Calculated properties

At the HISS + one-dimensional multiphonon theory with HSE06 coupling level, Na replacing In in bixbyite In2O3 (In site in a shell of 6 O, mean radius 2.19 Å, charge states +1 and 0 with net moments of 1 μB and 0 μB respectively) (remark: the same atoms are lower as another defect; the carrier changes its orbital on the way; the host also self-traps holes; from an extrapolated curve; near or past the s-wave limit, so it only shows fast capture; such values missed their lab check badly, and real capture can be far faster) shows a hole capture cross-section σp at room temperature via direct multiphonon emission, defect charge q = 0 before capture of 7.2e-15 cm².
At the HISS + one-dimensional multiphonon theory with HSE06 coupling level, Co replacing Ga in β-Ga2O3 (Ga site, CN = 6 (O), d_avg = 2.00 Å, M = 2 μB (q = 0), 3 μB (q = -1), metastable at q = 0) (remark: a lower electronic state was found; other routes probably dominate; depends on where the coupling is taken; such values missed their lab check badly, and real capture can be far faster) shows a σn(T = 300 K) for direct multiphonon capture of an electron at a defect of charge 0 of 2.2e-21 cm².
According to HSE06 + one-dimensional multiphonon theory, Si on the N site next to the H interstitial in β-Si3N4 (space group P6_3/m) (N site in a shell of 3 Si, mean radius 1.74 Å, charge states 0 and -1 with net moments of 0 μB and 1 μB respectively) (remark: one charge is never the lowest (negative U); one vibration describes it poorly; other routes probably dominate; such values missed their lab check badly, and real capture can be far faster) has a σn(T = 300 K) for direct multiphonon capture of an electron at a defect of charge 0 of 2.6e-17 cm², a σn(T = 150 K) for direct multiphonon capture of an electron at a defect of charge 0 of 3.6e-17 cm², a σn(T = 450 K) for direct multiphonon capture of an electron at a defect of charge 0 of 2.2e-17 cm², a Cn (300 K, direct multiphonon capture, defect charge q = 0 before capture) of 3.6e-10 cm³/s and a local Arrhenius activation energy of the electron-capture cross-section σn at about 300 K, trap charge 0 before capture of -0.01 eV.
At the r2SCAN + one-dimensional multiphonon theory with HSE06 coupling level, B replacing Si next to Mg replacing Si in 4H-SiC (Si(k) and Si(k) sites, total magnetization 1 μ_B (q = -2) and 0 μ_B (q = -3), metastable structure at q = -3) (remark: the pair isn't bound at some charges; such values missed their lab check badly, and real capture can be far faster) shows a σn(T = 300 K) for direct multiphonon capture of an electron at a defect of charge -2 of 3.7e-20 cm².
At the HISS + one-dimensional multiphonon theory with HSE06 coupling level, N replacing O next to Ta replacing Hf in monoclinic HfO2 (O site, CN = 4 (Hf), d_avg = 2.20 Å, M = 1 μB (q = +1), 0 μB (q = 0), metastable at q = +1) (remark: one charge is never the lowest (negative U); the host also self-traps holes; other routes probably dominate; such values missed their lab check badly, and real capture can be far faster) shows a hole capture cross-section σp at room temperature via direct multiphonon emission, defect charge q = 0 before capture of 1.3e-18 cm².
At the HISS + one-dimensional multiphonon theory with HSE06 coupling level, a Si monovacancy next to the O interstitial in zinc blende SiGe (alloy with ordered site occupancy, spin-only moment 1 μ_B at charge state -1, 0 μ_B at charge state -2) (remark: the same atoms are lower as another defect; such values missed their lab check badly, and real capture can be far faster) shows a σn(T = 300 K) for direct multiphonon capture of an electron at a defect of charge -1 of 2.1e-16 cm².
According to DD-r2SCAN + one-dimensional multiphonon theory with HSE06 coupling, Co on Ti's site in rutile TiO2 (space group P42/mnm) (net spin 1 μB at charge 0 and 2 μB at charge -1, in a metastable form at charge -1) (remark: the same atoms are lower as another defect; a lower electronic state was found; depends on the cell's size; the host also self-traps holes; other routes probably dominate; depends on where the coupling is taken; such values missed their lab check badly, and real capture can be far faster) has a hole capture cross-section σp at room temperature via direct multiphonon emission, defect charge q = -1 before capture of 1.1e-18 cm².
At the HSE06 + one-dimensional multiphonon theory level, In replacing Ga next to the H interstitial in GaN (total magnetization (μB): 1 for q = 0, 0 for q = -1, metastable minimum for q = 0) (remark: one charge is never the lowest (negative U); the pair isn't bound at some charges; such values missed their lab check badly, and real capture can be far faster) shows a σn(T = 300 K) for direct multiphonon capture of an electron at a defect of charge 0 of 2.9e-14 cm², a σn(T = 150 K) for direct multiphonon capture of an electron at a defect of charge 0 of 3.5e-14 cm², a σn(T = 450 K) for direct multiphonon capture of an electron at a defect of charge 0 of 2.6e-14 cm², a Cn (300 K, direct multiphonon capture, defect charge q = 0 before capture) of 7.6e-07 cm³/s and a local Arrhenius activation energy of the electron-capture cross-section σn at about 300 K, trap charge 0 before capture of -0.01 eV.
According to DD-r2SCAN + one-dimensional multiphonon theory with HSE06 coupling, Zr replacing Si next to an O self-interstitial in alpha-quartz SiO2 (total spin moment of 0 μB in the 0 charge state and 1 μB in the -1 charge state) (remark: a lower electronic state was found; such values missed their lab check badly, and real capture can be far faster) has a σn(T = 300 K) for direct multiphonon capture of an electron at a defect of charge 0 of 9.5e-16 cm².
According to DD-r2SCAN + one-dimensional multiphonon theory with HSE06 coupling, O replacing N next to the H interstitial in AlN (total spin moment of 1 μB in the +1 charge state and 0 μB in the 0 charge state) (remark: one charge is never the lowest (negative U); such values missed their lab check badly, and real capture can be far faster) has a hole capture cross-section σp at room temperature via direct multiphonon emission, defect charge q = 0 before capture of 3.3e-16 cm².
According to HISS + one-dimensional multiphonon theory with HSE06 coupling, Pd replacing Ga in GaAs (total spin moment of 3 μB in the 0 charge state and 2 μB in the -1 charge state) (remark: the spin is unsure; from an extrapolated curve; other routes probably dominate; such values missed their lab check badly, and real capture can be far faster) has a hole capture cross-section σp at room temperature via direct multiphonon emission, defect charge q = -1 before capture of 3e-18 cm².
According to r2SCAN + one-dimensional multiphonon theory with HSE06 coupling, C replacing O in rutile SnO2 (space group P4_2/mnm) (total spin moment of 1 μB in the +3 charge state and 0 μB in the +2 charge state) (remark: it has rearranged away from the named sites; the same atoms are lower as another defect; one vibration describes it poorly; from an extrapolated curve; other routes probably dominate; such values missed their lab check badly, and real capture can be far faster) has a σn(T = 300 K) for direct multiphonon capture of an electron at a defect of charge +3 of 8.1e-22 cm².